According to MACE-MPA-0 (machine-learned potential), IrMoO₅ (Amm2, no. 38) (under biaxial strain of +1.5% in the (001) plane) has a V/N of 13.9 A^3/atom.

According to rSCAN, Ga₂Al₂N₃Sb (Pm, no. 6) has a D(E) averaged from about 0.2 eV below to about 0.2 eV above EF of 0.147 states/eV per atom.